Simulation summary

crystal & space group & case & method & remark & result \\
\hline
amorphous mixed oxide of indium, gallium and zinc in the atomic proportions 3:1:1 & - & O atom (bonded to 4 In; 2.84 Å from the defect) at interstitial H (charge -1; as H on metal; nearest metals In at 2.0 Å, In at 2.0 Å, In at 2.8 Å, In at 2.9 Å and In at 3.0 Å) & LAK on r²SCAN geometries & such values missed their lab check; a learned potential made the glass; usually not the lowest form at this charge; includes a lasting rearrangement of the glass & ¹⁷O NMR quadrupolar coupling parameter C_Q 2.21 MHz \\
gas-phase dissociation AlMe → Al + CH3 & - & - & ωB97M-V//ωB97X-D3(BJ) & not checked against measurements & energy required to break the bond at T = 0 K 3.12 eV \\
*CH$_{3}$CHC → *CH$_{2}$CHC + *H over Ru(10$\bar{1}$5) & - & - & optB88-vdW//rev-vdW-DF2 & the same calculation in rev-vdW-DF2 missed its lab check & energy barrier for the surface reaction from the adsorbed initial state 0.11 eV \\
clean (111) surface of copper & - & reaction Ru(EtCp)2 → Ru(EtCp)* + EtCp* (Ru(EtCp)2 = bis(ethylcyclopentadienyl)ruthenium) at a full inhibitor layer of butylphosphonic acid (bound by BuPO3H2 → PC4H10O3* + ½ H2; 5.4 per nm²), less one molecule per cell,, 1.48 nm² cell, gas at 10 Pa & transition-state theory on r²SCAN+rVV10 & not checked against measurements; a surface atom is drawn up, over an unknown barrier; from a constrained structure, not a true saddle; the final products' energy is unknown; the inhibitors move aside, over an unknown barrier; the reference layer relaxed to a lower form; with estimated vibrations & log10(r$_{net}$ / s⁻¹) per site at 150 °C, competing reactions neglected -44.4; log10(r$_{net}$ / s⁻¹) per site at 250 °C, competing reactions neglected -36.0; log10(r$_{net}$ / s⁻¹) per site at 350 °C, competing reactions neglected -30.3 \\
pair of neutral Y and Hf atoms in vacuum & - & lowest electronic state found, classical scattering by the repulsive part of the potential, by centre-of-mass energy & scalar-relativistic r²SCAN & not checked against measurements & elastic momentum-transfer cross section Q$_{m}$ at 100 eV 4.97 Å²; elastic momentum-transfer cross section Q$_{m}$ at 300 eV 3.21 Å²; elastic momentum-transfer cross section Q$_{m}$ at 1000 eV 1.83 Å²; elastic momentum-transfer cross section Q$_{m}$ at 3000 eV 1.02 Å² \\
SiCl$_{2}$ adsorbed on the Ni(111) surface & - & - & detailed balance with unit sticking on r²SCAN+rVV10//rev-vdW-DF2 & the same calculation in rev-vdW-DF2 missed its lab check on binding energies & lg(k$_{des}$/s⁻¹) at T = 200 °C -17.7; lg(k$_{des}$/s⁻¹) at T = 300 °C -11.8; lg(k$_{des}$/s⁻¹) at T = 400 °C -7.6 \\
the gas-phase addition WOF4 + SiH4 → WH(SiH3O)F4 & - & - & ωB97M-V//ωB97X-D3(BJ) & - & Eckart κ(T) for the highest transition state at T = 100 °C 1.1; Eckart κ(T) for the highest transition state at T = 200 °C 1.1; Eckart κ(T) for the highest transition state at T = 300 °C 1; Eckart κ(T) for the highest transition state at T = 400 °C 1 \\
InGaZnO$_{4}$ & #10 & Co dopant on a Ga site, with its cations ordered, net spin 3 μB at charge +1 and 4 μB at charge 0 & HSE06 + one-dimensional multiphonon theory & the spin is unsure; other routes probably dominate; such values missed their lab check badly, and real capture can be far faster & electron-capture cross section of the +1 charge state at 300 K, direct multiphonon process 2.2e-21 cm²; electron-capture cross section of the +1 charge state at 150 K, direct multiphonon process 4.5e-22 cm²; electron-capture cross section of the +1 charge state at 450 K, direct multiphonon process 1.2e-20 cm²; electron capture coefficient C$_{n}$ at 300 K by direct multiphonon capture, initial charge state +1 5e-14 cm³/s; local Arrhenius activation energy of the electron-capture cross-section σ$_{n}$ at about 300 K, trap charge +1 before capture 0.10 eV \\
addition channel of the gas-phase MoO$_{2}$F$_{2}$ + N$_{2}$H$_{4}$ reaction leading to MoO(NH$_{2}$NH)(OH)F$_{2}$ & - & - & r²SCAN-D4//ωB97X-D3(BJ) & not checked against measurements & enthalpy change of the reaction at 298 K -65.7 kJ mol⁻¹ \\
α-cristobalite SiO2(101) with 4.9 single silanols per nm² & - & band of the O-H stretch of hydrogen-bonded OH bonded to Mo (one mode per cell) at the reacting site after the step O-MoCl4* + H2O → O-MoCl3(OH)* + HCl (earlier: MoCl5 binds at O-H and loses Cl as HCl), 1.6 nm² cell & r²SCAN+rVV10 & the product may have lower forms & mean bond distance of the stretching bonds 1.001 Å; Cartesian harmonic force constant k coupling the two atoms along their bond 32.3 eV/Å²; H-bond length d(H···O) 1.63 Å \\
vacuum-separated HfO$_{2}$ (112) slab containing 8 cation planes and constructed from the tetragonal structure (space group P42/nmc) & - & indexed on a 3.6 × 3.6 × 5.2 Å cell, bare & r²SCAN on r²SCAN+rVV10 geometries & not checked against measurements & polymorph energy of the bulk from which the slab was cut, measured from the monoclinic (P21/c) bulk 147.5 meV per cation \\
polar orthorhombic Hf$_{0.5}$Zr$_{0.5}$O$_{2}$ with Si substituting for 6.25% of the cations & - & clamped to the polar phase's (001) plane at 0% biaxial strain, in its own lowest orientation, one quasi-random Hf15Zr15Si2O64 cell & DFT (LDA) & not checked against measurements & shortest edge length of the pseudo-cubic unit cell 4.965 Å; length of the middle pseudocubic axis 4.979 Å; longest edge of the pseudocubic cell 5.227 Å \\
amorphous WO$_{3}$ surface bearing 4.1 OH groups per square nanometer, a model of the native oxide on W metal & - & reaction O-H* + MoCl5 → O-MoCl4* + HCl at a full inhibitor layer of (dimethylamino)trimethylsilane (bound by SiMe3(NMe2) + H* → SiC3H9* + C2H7N; 2.7 per nm²), less one molecule per cell,, 1.46 nm² cell, gas at 10 Pa & transition-state theory on rev-vdW-DF2//r²SCAN+rVV10 & not checked against measurements; a product has no bond to the surface, and might desorb; a surface atom is drawn up, over an unknown barrier; from a constrained structure, not a true saddle; may be too low, as electrons probably enter the slab's coarsely sampled conduction band; one patch of a glass that a learned potential made; with estimated vibrations & log10(r$_{net}$ / s⁻¹) per site at 250 °C, competing reactions neglected -8.3; log10(r$_{net}$ / s⁻¹) per site at 400 °C, competing reactions neglected -6.5; log10(r$_{net}$ / s⁻¹) per site at 550 °C, competing reactions neglected -5.4 \\
Lu$_{2}$AlSi$_{2}$ & #71 & r2SCAN structure, axes a < b < c & DFT (PBEsol) & - & ρλ along the a axis at constant λ 16.7 ×10⁻¹⁶ Ω m²; (ρ₀λ)_b, constant mean free path 9.66 ×10⁻¹⁶ Ω m²; resistivity–mean free path product for transport along c, constant-λ approximation 25.6 ×10⁻¹⁶ Ω m²; ρλ product (constant mean free path, from the direction-averaged conductivity) 14.8 ×10⁻¹⁶ Ω m² \\
interstitial H near the interface of nitrided SiO2 on 4H-SiC(11-20) & - & 1.5 Å into the 4H-SiC from interface 2, bonded to 1 N at charge +1, bonded to 2 Si at charge -1 & TASK & one site in one model; shallow levels aren't counted; its depth differs with its charge & stable charge state at the VBM of 4H-SiC 1 e; defect charge state with the Fermi level at the conduction band edge of 4H-SiC -1 e \\
CH$_{3}$C(CH)NCCH adsorbed on the Co/Si termination of CoSi(100) & - & - & RPBE//rev-vdW-DF2 & the same calculation in rev-vdW-DF2 missed its lab check & formation energy (gas-phase references: CH$_{4}$, NH$_{3}$, H$_{2}$) 7.59 eV \\